Simulation summary

[HSE06 ΔSCF on r2SCAN+rVV10 geometries] AlN(0001), with three F for every four top Al atoms, surface Al atom (bonded to 3 N, and to O of the adsorbate; 1.8 Å below the adsorbate-free surface's top heavy atom; one of 2 alike) beside intact adsorbed MoO2Cl2, coverage 1.00 per nm² (remark: its lab check passed, but had no case like this; the slab has an unscreened polarization field; the slab's own field lowers the top's lines by roughly 0.55 eV against the substrate's; its calibration, in a metal, may not carry over; a bond of the surface opens): Al 2p3/2 core ionization energy (relative to the vacuum level of the surface with no adsorbate, calibrated using one experimental peak) = 80.25 eV
[RPBE ΔSCF on r2SCAN+rVV10 geometries] adsorbate-free Al (111) facet, surface Al atom (bonded to 8 Al, and to Ru of the adsorbate; 0.2 Å above the adsorbate-free surface's top heavy atom) beside the adsorbed product of the step RuCp2 → Ru(C5H5)* + C5H5*, surface coverage 0.91 nm⁻² (remark: its lab check passed, but had no case like this; the product may have lower forms): BE(Al 2p3/2) relative to the Fermi edge with single-line experimental calibration = 72.82 eV, EB(Al 2p3/2) − EB(substrate Al 2p3/2) = 0.17 eV
[HSE06 ΔSCF on r2SCAN+rVV10 geometries] bare, unpassivated amorphous Al₂O₃, surface Al atom (bonded to 4 O, and to Cl of the adsorbate; 1.0 Å below the adsorbate-free surface's top heavy atom) beside reacted BCl3 (split into BCl2 (on Al and O) and Cl (on Al)), surface coverage 0.90 nm⁻² (remark: its lab check passed, but had no case like this; one small patch, and a learned potential made the glass; its calibration, in a metal, may not carry over; other products may be lower): Al 2p3/2 core ionization energy (relative to the vacuum level of the surface with no adsorbate, calibrated using one experimental peak) = 80.57 eV
[RPBE ΔSCF on r2SCAN+rVV10 geometries] Ir(111), with a quarter layer of O in fcc hollows (2×2), Al atom (in C3H9AlN; bonded to N, and to O and 2 Ir of the surface) of reacted AlH3(NMe3) (split into C3H11AlN (on Ir and O) and H (on Ir)), coverage 0.98 per nm² (remark: its lab check passed, but had no case like this; its calibration, in a metal, may not carry over; other products may be lower): BE(Al 2p3/2) relative to the Fermi edge with single-line experimental calibration = 73.12 eV
[PBEsol ΔSCF on r2SCAN+rVV10 geometries] bare RuAl(110), surface Al atom (bonded to 6 Ru and 3 Al, and to Ru of the adsorbate; 0.1 Å below the adsorbate-free surface's top heavy atom; one of 2 alike) beside intact adsorbed (2,4-dimethylpentadienyl)(ethylcyclopentadienyl)ruthenium, coverage 1.00 per nm² (remark: its lab check passed, but had no case like this; partly dissociated, with a bond stretched by over 18%; its calibration, in a metal, may not carry over): BE(Al 2p3/2) relative to the Fermi edge with single-line experimental calibration = 71.82 eV
[r2SCAN ΔSCF on r2SCAN+rVV10 geometries] a-Ta₂O₅ functionalized with OH at 4.7 groups/nm², Al atom (in C3H7AlO; bonded to O, and to 3 O of the surface) of the adsorbed product of the step O-H* + O-AlMe(OiPr)* → (O)2Al(OiPr)* + CH4 (earlier: AlMe2(OiPr) monomer binds at O-H and loses Me as CH4), surface coverage 0.79 nm⁻² (remark: its lab check passed, but had no case like this; one small patch, and a learned potential made the glass; the surface is metastable, as it has a lower form; its calibration, in a metal, may not carry over; the product may have lower forms): Al 2p3/2 core ionization energy (relative to the vacuum level of the surface with no adsorbate, calibrated using one experimental peak) = 79.39 eV